First-principles data

DFT (LDA) run on Cu₂Si₂Y(100) slab (space group I4/mmm, tetragonal), slab thickness = 5.9 Å (remark: doubtful: it includes the strain energy of another functional's geometry) finished: surface energy per unit area = 1.97 J/m2
HSE12s run on Au₃Co₂Hf₃(101̄0) slab (space group P6̄2m, hexagonal), slab thickness = 12.0 Å (remark: doubtful: it includes the strain energy of another functional's geometry) finished: surface energy per unit area = 2.48 J/m2
DFT-r2SCAN run on Sc₂Zn₂Zr₃(112̄0) slab (space group R3m, rhombohedral), slab thickness = 11.9 Å finished: surface energy per unit area = 1.55 J/m2
DFT-HSE06 run on double perovskite La₂MgO₆Zr(010) slab, slab thickness = 11.5 Å finished: surface energy per unit area = 1.16 J/m2